First-principles data

PBEsol on r2SCAN geometries predicts that Co diffusion by exchange with a vacancy in TiN (space group Fm-3m) (occupying the N lattice site, associated with a missing N atom) (remark: not checked against measurements; activation energies built on it missed their lab check) has a migration energy for three-dimensional diffusion of 2.55 eV and an energy of the highest solute–vacancy exchange transition state above the lowest-energy solute–vacancy pair of 1.01 eV.